glassy In₂O₃, H atom (neighbours In at 1.87 Å (which has 3 O), In at 2.04 Å (5 O), In at 2.41 Å (4 O); nearest O at 2.75 and 2.86 Å) at an O vacancy holding two H (charge 0; as two H on metals; the missing O was bonded to 4 In; nearest metals In at 2.1 Å, In at 2.2 Å, In at 2.4 Å, In at 2.9 Å and In at 3.9 Å) | HSE06 on r2SCAN geometries (remark: such values missed their lab check, which had only other elements; a learned potential made the glass) | quadrupole coupling C_Q of ²H 0.041 MHz | field-gradient asymmetry η 0.60
amorphous indium-zinc oxide (2:1 In:Zn), H atom (neighbours In at 1.80 Å (which has 4 O), In at 1.87 Å (5 O); nearest O at 2.81 and 2.88 Å) at an O vacancy holding one H (charge +1; as H on metal; the missing O was bonded to 3 In; nearest metals In at 1.7 Å, In at 2.0 Å, In at 3.3 Å, Zn at 3.5 Å and In at 3.6 Å) | LAK on r2SCAN geometries (remark: such values missed their lab check, which had only other elements; a learned potential made the glass; includes a lasting rearrangement of the glass) | quadrupole coupling C_Q of ²H 0.086 MHz | field-gradient asymmetry η 0.11
glassy Ga₂O₃, H atom (neighbours Ga at 1.54 Å (which has 3 O), Ga at 2.15 Å (5 O); nearest O at 2.35 and 2.38 Å) at interstitial H (charge -1; as H on metal; nearest metals Ga at 1.5 Å, Ga at 2.2 Å, Ga at 2.7 Å, Ga at 2.8 Å and Ga at 2.9 Å) | HSE06 on r2SCAN geometries (remark: such values missed their lab check, which had only other elements; a learned potential made the glass; usually not the lowest form at this charge) | quadrupole coupling C_Q of ²H 0.085 MHz | field-gradient asymmetry η 0.12
amorphous mixed oxide of indium, gallium and zinc in the atomic proportions 2:3:1, H atom (neighbours Ga at 1.54 Å (which has 3 O); nearest O at 2.56 and 2.59 Å) at an O vacancy holding one H (charge -1; as H on metal; the missing O was bonded to 1 In and 2 Ga; nearest metals Ga at 1.7 Å, In at 1.8 Å, Ga at 2.1 Å, Ga at 3.0 Å and Ga at 3.5 Å) | LAK on r2SCAN geometries (remark: such values missed their lab check, which had only other elements; a learned potential made the glass; the structure isn't a minimum in HSE06; metals trap two of the electrons, and in HSE06 such forms are almost never as stable as charge +1; includes a lasting rearrangement of the glass) | quadrupole coupling C_Q of ²H 0.086 MHz | field-gradient asymmetry η 0.02
amorphous mixed oxide of indium, gallium and zinc in the atomic proportions 2:1:1, H atom (neighbours In at 1.87 Å (which has 5 O), In at 2.06 Å (4 O); nearest O at 2.58 and 2.61 Å) at an O vacancy holding one H (charge -1; as H on metal; the missing O was bonded to 3 In and 1 Zn; nearest metals In at 1.8 Å, In at 2.1 Å, Zn at 2.2 Å, In at 2.3 Å and Ga at 3.2 Å) | LAK on r2SCAN geometries (remark: such values missed their lab check, which had only other elements; a learned potential made the glass; it may ionize in a larger cell; metals trap two of the electrons, and in HSE06 such forms are almost never as stable as charge +1) | quadrupole coupling C_Q of ²H 0.039 MHz | field-gradient asymmetry η 0.47
amorphous indium-zinc oxide (1:2 In:Zn), H atom (neighbours Zn at 1.65 Å (which has 3 O), In at 2.00 Å (5 O), In at 2.17 Å (4 O); nearest O at 2.61 and 2.86 Å) at an O vacancy holding two H (charge +2; as one H on metal and a hydroxyl; the missing O was bonded to 2 In and 1 Zn; nearest metals Zn at 1.9 Å, In at 2.0 Å, In at 2.0 Å, In at 3.2 Å and Zn at 3.9 Å) | HSE06 on r2SCAN geometries (remark: such values missed their lab check, which had only other elements; a learned potential made the glass) | quadrupole coupling C_Q of ²H 0.051 MHz | field-gradient asymmetry η 0.85
amorphous indium-gallium oxide (1:1 In:Ga), H atom (of a hydroxyl; nearest O at 0.989 and 2.60 Å; its O has Ga at 1.91 Å (which has 5 O), Ga at 1.99 Å (5 O)) at interstitial H (charge -1; as a hydroxyl; nearest metals In at 2.4 Å, Ga at 2.4 Å, Ga at 2.5 Å, Ga at 2.8 Å and Ga at 3.1 Å) | HSE06 on r2SCAN geometries (remark: such values missed their lab check, which had only other elements; a learned potential made the glass; it may ionize in a larger cell; metals trap two of the electrons, and in HSE06 such forms are almost never as stable as charge +1) | quadrupole coupling C_Q of ²H 0.240 MHz | field-gradient asymmetry η 0.01
amorphous indium-zinc oxide (1:5 In:Zn), H atom (neighbours In at 1.81 Å (which has 5 O), Zn at 1.81 Å (4 O); nearest O at 2.54 and 2.56 Å) at interstitial H (charge -1; as H on metal; nearest metals In at 1.8 Å, Zn at 1.8 Å, Zn at 2.8 Å, Zn at 2.9 Å and Zn at 3.0 Å) | r2SCAN (remark: such values missed their lab check, which had only other elements; a learned potential made the glass; usually not the lowest form at this charge) | quadrupole coupling C_Q of ²H 0.067 MHz | field-gradient asymmetry η 0.12
amorphous Ga-Zn oxide (Ga:Zn = 5:1), H atom (neighbours Ga at 1.55 Å (which has 3 O), Zn at 2.06 Å (4 O); nearest O at 2.30 and 2.46 Å) at interstitial H (charge -1; as H on metal; nearest metals Ga at 1.5 Å, Zn at 2.1 Å, Ga at 2.5 Å, Ga at 2.8 Å and Ga at 2.9 Å) | LAK on r2SCAN geometries (remark: such values missed their lab check, which had only other elements; a learned potential made the glass; usually not the lowest form at this charge) | quadrupole coupling C_Q of ²H 0.090 MHz | field-gradient asymmetry η 0.07
amorphous indium-gallium oxide (3:1 In:Ga), H atom (neighbours In at 1.99 Å (which has 3 O), In at 2.09 Å (5 O), In at 2.31 Å (5 O); nearest O at 2.42 and 2.48 Å) at an O vacancy with one H 2.6 Å away (charge -1; as H on metal; the missing O was bonded to 3 In; the metals nearest to the vacant site are In at 1.6 Å, In at 2.2 Å, In at 2.5 Å, In at 2.8 Å and Ga at 3.0 Å) | r2SCAN (remark: such values missed their lab check, which had only other elements; a learned potential made the glass; it may ionize in a larger cell; metals trap two of the electrons, and in HSE06 such forms are almost never as stable as charge +1) | quadrupole coupling C_Q of ²H -0.029 MHz | field-gradient asymmetry η 0.72
amorphous mixed oxide of indium, gallium and zinc in the atomic proportions 2:1:3, H atom (neighbours Zn at 1.61 Å (which has 4 O), Zn at 1.96 Å (4 O), In at 2.43 Å (3 O); nearest O at 2.45 and 2.70 Å) at an O vacancy holding one H (charge -1; as H on metal; the missing O was bonded to 2 In, 1 Ga and 1 Zn; nearest metals In at 1.8 Å, In at 2.2 Å, Ga at 2.4 Å, Zn at 2.8 Å and Zn at 3.4 Å) | r2SCAN (remark: such values missed their lab check, which had only other elements; a learned potential made the glass; it may ionize in a larger cell; metals trap two of the electrons, and in HSE06 such forms are almost never as stable as charge +1; includes a lasting rearrangement of the glass) | quadrupole coupling C_Q of ²H 0.051 MHz | field-gradient asymmetry η 0.32
amorphous mixed oxide of indium, gallium and zinc in the atomic proportions 1:1:2, H atom (neighbours Zn at 1.64 Å (which has 3 O), Zn at 1.78 Å (4 O); nearest O at 2.44 and 2.52 Å) at an O vacancy with one H 2.1 Å away (charge -1; as H on metal; the missing O was bonded to 2 Ga and 1 Zn; the metals nearest to the vacant site are Ga at 1.4 Å, Ga at 1.4 Å, Zn at 2.1 Å, In at 3.1 Å and Zn at 3.1 Å) | LAK on r2SCAN geometries (remark: such values missed their lab check, which had only other elements; a learned potential made the glass; metals trap two of the electrons, and in HSE06 such forms are almost never as stable as charge +1; the sign means little, as η is near 1) | quadrupole coupling C_Q of ²H 0.041 MHz | field-gradient asymmetry η 0.90
amorphous In-Ga-Zn oxide (In:Ga:Zn = 1:3:6), H atom (neighbours Ga at 1.64 Å (which has 3 O), Zn at 2.11 Å (3 O); nearest O at 2.62 and 2.77 Å) at an O vacancy holding one H (charge +1; as H on metal; the missing O was bonded to 1 Ga and 3 Zn; nearest metals Ga at 1.8 Å, Zn at 2.0 Å, Zn at 2.3 Å, Zn at 2.8 Å and Ga at 3.4 Å) | r2SCAN (remark: such values missed their lab check, which had only other elements; a learned potential made the glass) | quadrupole coupling C_Q of ²H 0.067 MHz | field-gradient asymmetry η 0.04
amorphous gallium-zinc oxide (1:5 Ga:Zn), H atom (of a hydroxyl; nearest O at 0.975 and 2.38 Å; its O has Zn at 2.00 Å (which has 4 O), Zn at 2.01 Å (4 O), Zn at 2.04 Å (4 O)) at interstitial H (charge -1; as a hydroxyl; nearest metals Zn at 2.2 Å, Zn at 2.4 Å, Zn at 2.4 Å, Zn at 2.4 Å and Zn at 2.8 Å) | LAK on r2SCAN geometries (remark: such values missed their lab check, which had only other elements; a learned potential made the glass; it may ionize in a larger cell; metals trap two of the electrons, and in HSE06 such forms are almost never as stable as charge +1; includes a lasting rearrangement of the glass) | quadrupole coupling C_Q of ²H 0.272 MHz | field-gradient asymmetry η 0.04
amorphous Ga-Zn oxide (Ga:Zn = 1:1), H atom (neighbours Ga at 1.60 Å (which has 3 O), Zn at 1.73 Å (3 O); nearest O at 2.68 and 2.75 Å) at an O vacancy holding one H (charge +1; as H on metal; the missing O was bonded to 2 Ga and 1 Zn; nearest metals Ga at 1.6 Å, Ga at 2.0 Å, Zn at 2.5 Å, Zn at 3.1 Å and Zn at 3.3 Å) | LAK on r2SCAN geometries (remark: such values missed their lab check, which had only other elements; a learned potential made the glass) | quadrupole coupling C_Q of ²H 0.082 MHz | field-gradient asymmetry η 0.32
glassy InGaZnO₄, H atom (neighbours Ga at 1.62 Å (which has 5 O), In at 1.81 Å (4 O); nearest O at 2.25 and 2.32 Å) at an O vacancy with one H 3.5 Å away (charge -1; as H on metal; the missing O was bonded to 3 In and 1 Ga; the metals nearest to the vacant site are In at 1.6 Å, In at 1.8 Å, In at 2.2 Å, Zn at 3.5 Å and Ga at 3.6 Å) | r2SCAN (remark: such values missed their lab check, which had only other elements; a learned potential made the glass; metals trap two of the electrons, and in HSE06 such forms are almost never as stable as charge +1) | quadrupole coupling C_Q of ²H 0.102 MHz | field-gradient asymmetry η 0.14